When Li2MgPd2Sn2 [R-3m] is calculated with DFT-r2SCAN, the volume is 17.1 Å³ per atom.

We ran DFT-r2SCAN on TiV2Ir5 [Pbam] and found that its volume is 14.1 Å³ per atom.

We ran r²SCAN+U on Mo3CsO8 [No. 164] and found that its volume is 19.8 Å³ per atom.

When Ga9Ru5La2 [No. 139] is calculated with DFT-r2SCAN, the volume is 16.6 Å³ per atom.

We ran DFT-r2SCAN on RuTbSi [No. 62] and found that its volume is 17.9 Å³ per atom.

When ordered Nb3Ga0.5Al0.5 [No. 200] is calculated with DFT-r2SCAN, the volume is 17.3 Å³ per atom.

When Hf15BaO31 [No. 1] is calculated with DFT-r2SCAN, the volume is 11.6 Å³ per atom.

When SrFeBP2O10H2 [No. 15] is calculated with r²SCAN+U, the volume is 10.6 Å³ per atom.

We ran DFT-r2SCAN on Pb6BP5O20 [No. 81] and found that its volume is 14.7 Å³ per atom.

When USI3 [No. 74] is calculated with r²SCAN+rVV10, the volume is 40.5 Å³ per atom.

We ran DFT-r2SCAN on Li2TlF5 [Cmcm] and found that its volume is 13.4 Å³ per atom.

We ran DFT-r2SCAN on CaPd2O4 [I41/a] and found that its volume is 12.1 Å³ per atom.

We ran DFT-r2SCAN on Ba4Zn [I4/mmm] and found that its volume is 52.5 Å³ per atom.

We ran r²SCAN+U+rVV10 on VHg3O2F6 [No. 12] and found that its volume is 14.0 Å³ per atom.

When PtY2B10 [No. 55] is calculated with DFT-r2SCAN, the volume is 10.3 Å³ per atom.

We ran DFT-r2SCAN on Cu2Pd3Ti4 [No. 12] and found that its volume is 14.8 Å³ per atom.